Relaxed structures from a DFT study of SiH2Cl2 adsorbed on Si-terminated tetragonal WSi2(112) precovered with 14.5 Si per nm²

They can include metastable forms and reference structures, such as a clean host or a free molecule. Learned potentials proposed many of the starting structures, and made any amorphous part.

A slab (Cl2H2Si79W24), relaxed in rev-vdW-DF2 with the first 48 atoms held:
107
Lattice="12.8777 0 0 -3.2607 9.6582 0 0 0 30" pbc="T T F"
Si 3.079 3.092 6
Si 9.518 3.092 6
Si -0.154 6.311 6
Si 6.285 6.311 6
Si 3.051 9.531 6
Si 9.49 9.531 6
Si 5.51 2.3 6.67
Si 11.949 2.3 6.67
Si 2.276 5.519 6.67
Si 8.715 5.519 6.67
Si -0.957 8.739 6.67
Si 5.482 8.739 6.67
W 1.479 1.485 7.321
W 7.918 1.485 7.321
W 4.685 4.705 7.321
W 11.124 4.705 7.321
W 1.451 7.924 7.321
W 7.89 7.924 7.321
Si 3.887 0.671 7.973
Si 10.326 0.671 7.973
Si 0.654 3.89 7.973
Si 7.093 3.89 7.973
Si 3.86 7.109 7.973
Si 10.299 7.109 7.973
Si 3.085 3.098 8.643
Si 9.524 3.098 8.643
Si -0.148 6.317 8.643
Si 6.29 6.317 8.643
Si 3.057 9.537 8.643
Si 9.496 9.537 8.643
W 5.493 2.283 9.294
W 11.932 2.283 9.294
W 2.26 5.503 9.294
W 8.699 5.503 9.294
W -0.973 8.722 9.294
W 5.465 8.722 9.294
Si 1.462 1.468 9.946
Si 7.901 1.468 9.946
Si 4.668 4.688 9.946
Si 11.107 4.688 9.946
Si 1.435 7.907 9.946
Si 7.874 7.907 9.946
Si 3.893 0.676 10.616
Si 10.332 0.676 10.616
Si 0.66 3.896 10.616
Si 7.099 3.896 10.616
Si 3.866 7.115 10.616
Si 10.304 7.115 10.616
W 3.087 3.089 11.325
W 9.512 3.094 11.267
W -0.168 6.32 11.291
W 6.293 6.32 11.321
W 3.048 9.519 11.284
W 9.494 9.532 11.257
Si 5.503 2.265 11.886
Si 11.914 2.282 11.905
Si 2.262 5.492 11.915
Si 8.71 5.519 11.896
Si -1.004 8.722 11.924
Si 5.476 8.721 11.908
Si 1.46 1.47 12.626
Si 4.667 4.688 12.644
Si 7.939 8.005 12.557
Si 7.916 1.461 12.677
Si 11.098 4.701 12.668
Si 1.417 7.934 12.695
W 10.343 0.699 13.25
W 0.639 3.906 13.194
W 7.116 3.877 13.182
W 3.856 7.115 13.24
W 3.911 0.703 13.252
W 10.301 7.125 13.324
Si 9.533 3.124 13.851
Si 6.278 6.21 13.916
Si -0.215 6.325 13.861
Si 3.021 9.514 13.892
Si 2.946 3.024 13.997
Si -0.512 1.897 14.415
Si 5.415 2.526 14.471
Si 8.692 5.473 14.481
Si 2.054 5.797 14.471
Si 5.344 9.036 14.483
Si -1.225 9.079 14.521
Si 8.592 8.636 14.856
Si -0.477 4.134 15.652
Si 4.598 6.231 15.669
Si 4.562 0.439 15.827
Si 9.592 1.517 15.799
Si 7.663 3.241 15.781
Si 10.791 6 15.805
Si 3.854 3.966 16.111
Si 7.052 7.151 16.08
Si 0.152 0.536 16.242
Si 3.198 8.229 16.308
Si 1.661 4.84 16.621
Si -0.579 7.556 16.824
Si 5.551 2.415 16.921
Si 8.567 5.352 16.874
Si 5.469 8.98 16.867
Si 2.358 0.144 16.967
Si 11.57 2.298 17.015
Si 1.592 6.997 17.538
Cl 8.268 2.555 19.611
Cl 5.971 5.053 19.613
H 8.793 5.341 20.211
Si 7.718 4.352 20.456
H 7.454 4.113 21.894

A slab (Cl2H2Si79W24), relaxed in rev-vdW-DF2 with the first 48 atoms held:
107
Lattice="12.8777 0 0 -3.2607 9.6582 0 0 0 30" pbc="T T F"
Si 3.079 3.092 6
Si 9.518 3.092 6
Si -0.154 6.311 6
Si 6.285 6.311 6
Si 3.051 9.531 6
Si 9.49 9.531 6
Si 5.51 2.3 6.67
Si 11.949 2.3 6.67
Si 2.276 5.519 6.67
Si 8.715 5.519 6.67
Si -0.957 8.739 6.67
Si 5.482 8.739 6.67
W 1.479 1.485 7.321
W 7.918 1.485 7.321
W 4.685 4.705 7.321
W 11.124 4.705 7.321
W 1.451 7.924 7.321
W 7.89 7.924 7.321
Si 3.887 0.671 7.973
Si 10.326 0.671 7.973
Si 0.654 3.89 7.973
Si 7.093 3.89 7.973
Si 3.86 7.109 7.973
Si 10.299 7.109 7.973
Si 3.085 3.098 8.643
Si 9.524 3.098 8.643
Si -0.148 6.317 8.643
Si 6.29 6.317 8.643
Si 3.057 9.537 8.643
Si 9.496 9.537 8.643
W 5.493 2.283 9.294
W 11.932 2.283 9.294
W 2.26 5.503 9.294
W 8.699 5.503 9.294
W -0.973 8.722 9.294
W 5.465 8.722 9.294
Si 1.462 1.468 9.946
Si 7.901 1.468 9.946
Si 4.668 4.688 9.946
Si 11.107 4.688 9.946
Si 1.435 7.907 9.946
Si 7.874 7.907 9.946
Si 3.893 0.676 10.616
Si 10.332 0.676 10.616
Si 0.66 3.896 10.616
Si 7.099 3.896 10.616
Si 3.866 7.115 10.616
Si 10.304 7.115 10.616
W 9.487 9.532 11.237
W 3.085 3.093 11.331
W 9.516 3.084 11.258
W -0.157 6.323 11.275
W 6.28 6.318 11.335
W 3.044 9.515 11.306
Si 5.512 2.259 11.897
Si 11.925 2.279 11.915
Si 2.258 5.501 11.919
Si 8.716 5.509 11.89
Si -1.03 8.748 11.933
Si 5.469 8.713 11.921
Si 1.439 1.463 12.597
Si 4.694 4.712 12.627
Si 11.102 4.679 12.646
Si 7.953 7.995 12.566
Si 7.927 1.461 12.684
Si 1.422 7.932 12.678
W 10.364 0.702 13.232
W 0.648 3.91 13.2
W 7.143 3.875 13.186
W 10.321 7.097 13.244
W 3.871 0.71 13.257
W 3.833 7.117 13.323
Si 9.565 3.119 13.849
Si -0.205 6.251 13.814
Si 6.337 6.227 13.946
Si 3.014 9.521 13.933
Si 2.972 3.073 13.977
Si -0.5 1.836 14.467
Si 5.435 2.587 14.485
Si 8.745 5.501 14.485
Si -0.828 8.564 14.528
Si 5.384 9.061 14.488
Si 2.065 5.702 14.582
Si 8.84 8.759 14.769
Si 2.685 1.246 15.605
Si -0.473 4.119 15.654
Si 4.784 6.012 15.718
Si 9.669 1.47 15.801
Si 7.778 3.298 15.787
Si -2.033 6.092 15.835
Si 4.936 0.456 15.98
Si 7.205 7.252 16.036
Si 3.434 7.932 16.055
Si 3.809 3.849 16.174
Si 0.474 0.53 16.311
Si 1.32 7.012 16.746
Si 1.589 4.72 16.829
Si 5.699 2.521 16.947
Si 8.653 5.398 16.907
Si -0.871 8.043 16.88
Si 5.531 8.958 16.885
Si 11.704 2.215 16.983
Cl 2.716 1.645 19.388
Cl 2.074 9.158 19.521
H -0.681 8.508 20.154
Si 0.24 9.652 20.335
H 3.736 0.354 21.753

A slab (Cl2H2Si79W24), relaxed in rev-vdW-DF2 with the first 48 atoms held:
107
Lattice="12.8777 0 0 -3.2607 9.6582 0 0 0 30" pbc="T T F"
Si 3.079 3.092 6
Si 9.518 3.092 6
Si -0.154 6.311 6
Si 6.285 6.311 6
Si 3.051 9.531 6
Si 9.49 9.531 6
Si 5.51 2.3 6.67
Si 11.949 2.3 6.67
Si 2.276 5.519 6.67
Si 8.715 5.519 6.67
Si -0.957 8.739 6.67
Si 5.482 8.739 6.67
W 1.479 1.485 7.321
W 7.918 1.485 7.321
W 4.685 4.705 7.321
W 11.124 4.705 7.321
W 1.451 7.924 7.321
W 7.89 7.924 7.321
Si 3.887 0.671 7.973
Si 10.326 0.671 7.973
Si 0.654 3.89 7.973
Si 7.093 3.89 7.973
Si 3.86 7.109 7.973
Si 10.299 7.109 7.973
Si 3.085 3.098 8.643
Si 9.524 3.098 8.643
Si -0.148 6.317 8.643
Si 6.29 6.317 8.643
Si 3.057 9.537 8.643
Si 9.496 9.537 8.643
W 5.493 2.283 9.294
W 11.932 2.283 9.294
W 2.26 5.503 9.294
W 8.699 5.503 9.294
W -0.973 8.722 9.294
W 5.465 8.722 9.294
Si 1.462 1.468 9.946
Si 7.901 1.468 9.946
Si 4.668 4.688 9.946
Si 11.107 4.688 9.946
Si 1.435 7.907 9.946
Si 7.874 7.907 9.946
Si 3.893 0.676 10.616
Si 10.332 0.676 10.616
Si 0.66 3.896 10.616
Si 7.099 3.896 10.616
Si 3.866 7.115 10.616
Si 10.304 7.115 10.616
W 3.084 3.093 11.333
W 9.518 3.091 11.271
W -0.17 6.319 11.288
W 6.29 6.316 11.325
W 3.049 9.517 11.284
W 9.492 9.533 11.255
Si 5.502 2.265 11.88
Si 11.92 2.29 11.908
Si 2.258 5.497 11.934
Si 8.709 5.513 11.897
Si -1.01 8.723 11.917
Si 5.471 8.717 11.906
Si 1.455 1.466 12.62
Si 4.664 4.692 12.647
Si 7.941 8.004 12.55
Si 7.929 1.461 12.66
Si 11.097 4.704 12.666
Si 1.422 7.937 12.67
W 3.904 0.692 13.23
W 10.352 0.696 13.244
W 0.638 3.917 13.235
W 7.119 3.867 13.175
W 3.844 7.127 13.273
W 10.289 7.123 13.327
Si -0.242 6.334 13.844
Si 9.536 3.123 13.858
Si 6.284 6.206 13.917
Si 3.031 9.539 13.884
Si 2.957 2.98 13.982
Si -0.492 1.839 14.408
Si 5.441 2.481 14.462
Si 8.652 5.481 14.489
Si 5.391 9.012 14.479
Si -1.226 9.073 14.515
Si 1.979 5.916 14.557
Si 8.613 8.627 14.863
Si -0.617 4.068 15.614
Si 4.684 6.093 15.682
Si 4.607 0.379 15.781
Si 9.561 1.472 15.786
Si 7.653 3.22 15.767
Si 10.734 5.993 15.805
Si 3.284 8.074 16.041
Si 3.868 3.866 16.061
Si 7.053 7.163 16.1
Si 0.135 0.524 16.294
Si 1.585 4.551 16.562
Si -0.667 7.573 16.81
Si 2.378 0.174 16.932
Si 5.562 2.347 16.919
Si 8.536 5.338 16.901
Si 5.432 8.954 16.878
Si 11.51 2.251 17.028
Si 1.535 6.812 17.075
H 8.553 2.365 18.377
Si 8.777 2.88 19.751
H 9.876 3.868 19.852
Cl 7.029 3.763 20.39
Cl 9.224 1.264 20.944

A slab (Cl2H2Si79W24), relaxed in rev-vdW-DF2 with the first 48 atoms held:
107
Lattice="12.8777 0 0 -3.2607 9.6582 0 0 0 30" pbc="T T F"
Si 3.079 3.092 6
Si 9.518 3.092 6
Si -0.154 6.311 6
Si 6.285 6.311 6
Si 3.051 9.531 6
Si 9.49 9.531 6
Si 5.51 2.3 6.67
Si 11.949 2.3 6.67
Si 2.276 5.519 6.67
Si 8.715 5.519 6.67
Si -0.957 8.739 6.67
Si 5.482 8.739 6.67
W 1.479 1.485 7.321
W 7.918 1.485 7.321
W 4.685 4.705 7.321
W 11.124 4.705 7.321
W 1.451 7.924 7.321
W 7.89 7.924 7.321
Si 3.887 0.671 7.973
Si 10.326 0.671 7.973
Si 0.654 3.89 7.973
Si 7.093 3.89 7.973
Si 3.86 7.109 7.973
Si 10.299 7.109 7.973
Si 3.085 3.098 8.643
Si 9.524 3.098 8.643
Si -0.148 6.317 8.643
Si 6.29 6.317 8.643
Si 3.057 9.537 8.643
Si 9.496 9.537 8.643
W 5.493 2.283 9.294
W 11.932 2.283 9.294
W 2.26 5.503 9.294
W 8.699 5.503 9.294
W -0.973 8.722 9.294
W 5.465 8.722 9.294
Si 1.462 1.468 9.946
Si 7.901 1.468 9.946
Si 4.668 4.688 9.946
Si 11.107 4.688 9.946
Si 1.435 7.907 9.946
Si 7.874 7.907 9.946
Si 3.893 0.676 10.616
Si 10.332 0.676 10.616
Si 0.66 3.896 10.616
Si 7.099 3.896 10.616
Si 3.866 7.115 10.616
Si 10.304 7.115 10.616
W 9.487 9.531 11.236
W 3.085 3.093 11.33
W 9.516 3.084 11.258
W -0.157 6.323 11.276
W 6.28 6.318 11.335
W 3.044 9.515 11.305
Si 5.512 2.258 11.897
Si 11.926 2.279 11.915
Si 2.258 5.501 11.919
Si 8.715 5.508 11.89
Si -1.03 8.748 11.935
Si 5.47 8.713 11.921
Si 1.438 1.463 12.596
Si 4.695 4.712 12.626
Si 11.102 4.679 12.646
Si 7.953 7.995 12.566
Si 7.928 1.461 12.685
Si 1.423 7.932 12.677
W 10.365 0.702 13.233
W 0.648 3.911 13.2
W 7.142 3.874 13.187
W 10.32 7.097 13.245
W 3.87 0.709 13.257
W 3.834 7.117 13.322
Si 9.566 3.119 13.85
Si -0.207 6.251 13.815
Si 6.337 6.227 13.947
Si 3.018 9.52 13.929
Si 2.971 3.075 13.976
Si -0.5 1.838 14.469
Si 5.432 2.589 14.482
Si 8.745 5.499 14.487
Si -0.834 8.562 14.536
Si 5.388 9.056 14.489
Si 2.063 5.706 14.583
Si 8.839 8.757 14.771
Si 2.685 1.243 15.595
Si -0.474 4.122 15.654
Si 4.783 6.012 15.718
Si 9.667 1.468 15.802
Si 7.779 3.298 15.79
Si -2.034 6.095 15.839
Si 4.942 0.456 15.965
Si 7.204 7.251 16.038
Si 3.436 7.933 16.058
Si 3.805 3.849 16.172
Si 0.473 0.532 16.311
Si 1.588 4.72 16.831
Si 1.322 7.012 16.752
Si 5.697 2.52 16.945
Si 8.652 5.398 16.909
Si -0.873 8.038 16.894
Si 5.532 8.957 16.887
Si 11.702 2.218 16.983
H 3.147 1.207 18.497
Cl 2.024 9.15 19.477
Si 3.589 0.641 19.795
H -0.686 9.448 20.458
Cl 4.075 2.203 21.039

A slab (Cl2H2Si79W24), relaxed in rev-vdW-DF2 with the first 48 atoms held:
107
Lattice="12.8777 0 0 -3.2607 9.6582 0 0 0 30" pbc="T T F"
Si 3.079 3.092 6
Si 9.518 3.092 6
Si -0.154 6.311 6
Si 6.285 6.311 6
Si 3.051 9.531 6
Si 9.49 9.531 6
Si 5.51 2.3 6.67
Si 11.949 2.3 6.67
Si 2.276 5.519 6.67
Si 8.715 5.519 6.67
Si -0.957 8.739 6.67
Si 5.482 8.739 6.67
W 1.479 1.485 7.321
W 7.918 1.485 7.321
W 4.685 4.705 7.321
W 11.124 4.705 7.321
W 1.451 7.924 7.321
W 7.89 7.924 7.321
Si 3.887 0.671 7.973
Si 10.326 0.671 7.973
Si 0.654 3.89 7.973
Si 7.093 3.89 7.973
Si 3.86 7.109 7.973
Si 10.299 7.109 7.973
Si 3.085 3.098 8.643
Si 9.524 3.098 8.643
Si -0.148 6.317 8.643
Si 6.29 6.317 8.643
Si 3.057 9.537 8.643
Si 9.496 9.537 8.643
W 5.493 2.283 9.294
W 11.932 2.283 9.294
W 2.26 5.503 9.294
W 8.699 5.503 9.294
W -0.973 8.722 9.294
W 5.465 8.722 9.294
Si 1.462 1.468 9.946
Si 7.901 1.468 9.946
Si 4.668 4.688 9.946
Si 11.107 4.688 9.946
Si 1.435 7.907 9.946
Si 7.874 7.907 9.946
Si 3.893 0.676 10.616
Si 10.332 0.676 10.616
Si 0.66 3.896 10.616
Si 7.099 3.896 10.616
Si 3.866 7.115 10.616
Si 10.304 7.115 10.616
W 3.084 3.093 11.335
W 9.518 3.091 11.271
W -0.171 6.319 11.287
W 6.291 6.316 11.325
W 3.049 9.517 11.283
W 9.492 9.533 11.255
Si 5.502 2.265 11.88
Si 11.921 2.29 11.909
Si 2.257 5.497 11.935
Si 8.71 5.513 11.896
Si -1.01 8.723 11.917
Si 5.471 8.717 11.906
Si 1.453 1.465 12.621
Si 4.665 4.693 12.649
Si 7.941 8.004 12.551
Si 7.93 1.46 12.66
Si 11.097 4.703 12.666
Si 1.422 7.936 12.668
W 3.904 0.691 13.228
W 10.353 0.696 13.244
W 0.638 3.917 13.236
W 7.119 3.865 13.176
W 3.845 7.127 13.272
W 10.289 7.123 13.327
Si -0.242 6.333 13.842
Si 9.536 3.122 13.859
Si 6.287 6.207 13.913
Si 3.032 9.537 13.884
Si 2.958 2.978 13.982
Si -0.493 1.84 14.411
Si 5.447 2.471 14.462
Si 8.655 5.479 14.488
Si 5.392 9.014 14.479
Si -1.234 9.082 14.514
Si 1.978 5.921 14.557
Si 8.613 8.627 14.864
Si -0.619 4.069 15.613
Si 4.689 6.086 15.678
Si 4.598 0.369 15.778
Si 9.556 1.472 15.792
Si 7.651 3.215 15.773
Si 10.739 6.001 15.805
Si 3.29 8.06 16.033
Si 3.871 3.861 16.056
Si 7.051 7.163 16.097
Si 0.127 0.527 16.3
Si 1.586 4.548 16.558
Si -0.658 7.577 16.808
Si 2.371 0.177 16.932
Si 5.556 2.333 16.916
Si 8.542 5.337 16.896
Si 5.429 8.95 16.877
Si 11.502 2.257 17.034
Si 1.54 6.807 17.075
Cl 4.855 5.681 19.26
H 7.014 3.766 19.474
Si 6.56 4.977 20.197
H 7.555 6.075 20.223
Cl 6.095 4.454 22.129

A slab (Cl2H2Si79W24), relaxed in rev-vdW-DF2 with the first 48 atoms held:
107
Lattice="12.8777 0 0 -3.2607 9.6582 0 0 0 30" pbc="T T F"
Si 3.079 3.092 6
Si 9.518 3.092 6
Si -0.154 6.311 6
Si 6.285 6.311 6
Si 3.051 9.531 6
Si 9.49 9.531 6
Si 5.51 2.3 6.67
Si 11.949 2.3 6.67
Si 2.276 5.519 6.67
Si 8.715 5.519 6.67
Si -0.957 8.739 6.67
Si 5.482 8.739 6.67
W 1.479 1.485 7.321
W 7.918 1.485 7.321
W 4.685 4.705 7.321
W 11.124 4.705 7.321
W 1.451 7.924 7.321
W 7.89 7.924 7.321
Si 3.887 0.671 7.973
Si 10.326 0.671 7.973
Si 0.654 3.89 7.973
Si 7.093 3.89 7.973
Si 3.86 7.109 7.973
Si 10.299 7.109 7.973
Si 3.085 3.098 8.643
Si 9.524 3.098 8.643
Si -0.148 6.317 8.643
Si 6.29 6.317 8.643
Si 3.057 9.537 8.643
Si 9.496 9.537 8.643
W 5.493 2.283 9.294
W 11.932 2.283 9.294
W 2.26 5.503 9.294
W 8.699 5.503 9.294
W -0.973 8.722 9.294
W 5.465 8.722 9.294
Si 1.462 1.468 9.946
Si 7.901 1.468 9.946
Si 4.668 4.688 9.946
Si 11.107 4.688 9.946
Si 1.435 7.907 9.946
Si 7.874 7.907 9.946
Si 3.893 0.676 10.616
Si 10.332 0.676 10.616
Si 0.66 3.896 10.616
Si 7.099 3.896 10.616
Si 3.866 7.115 10.616
Si 10.304 7.115 10.616
W 9.49 9.535 11.23
W 3.085 3.095 11.301
W 9.511 3.077 11.255
W -0.151 6.332 11.318
W 6.284 6.315 11.322
W 3.041 9.513 11.319
Si 5.5 2.255 11.901
Si 11.918 2.276 11.904
Si 2.265 5.506 11.916
Si 8.717 5.495 11.885
Si -1.016 8.74 11.944
Si 5.467 8.712 11.919
Si 7.951 7.998 12.547
Si 1.448 1.493 12.573
Si 4.69 4.695 12.633
Si 7.912 1.453 12.699
Si 11.099 4.668 12.652
Si 1.438 7.951 12.692
W 10.358 0.695 13.228
W 0.658 3.918 13.181
W 7.133 3.872 13.196
W 10.3 7.088 13.232
W 3.857 0.727 13.269
W 3.861 7.103 13.325
Si 9.562 3.113 13.845
Si 6.339 6.249 13.914
Si -0.197 6.254 13.881
Si 2.975 3.103 13.975
Si 2.957 9.5 14.016
Si -0.523 1.913 14.435
Si 5.42 2.57 14.5
Si 2.242 5.534 14.531
Si 8.69 5.526 14.469
Si -1.18 8.862 14.485
Si 5.358 9.07 14.483
Si 8.794 8.715 14.762
Si 2.733 1.372 15.691
Si -0.358 4.142 15.682
Si 10.854 5.933 15.744
Si 4.882 5.957 15.74
Si 9.713 1.462 15.793
Si 7.785 3.279 15.797
Si 7.229 7.242 16.04
Si -0.167 7.447 16.047
Si 0.477 0.595 16.136
Si 3.571 7.85 16.073
Si 4.838 0.344 16.189
Si 3.769 3.883 16.309
Si 1.694 5.133 16.813
Si 5.672 2.489 16.931
Si 8.676 5.4 16.893
Si 5.6 8.947 16.878
Si 11.75 2.239 16.989
Si 1.695 7.549 17.509
H -1.593 8.418 18.193
Cl 2.633 1.219 19.384
Si -1.724 9.132 19.492
H -3.126 9.477 19.825
Cl -0.953 7.919 20.958
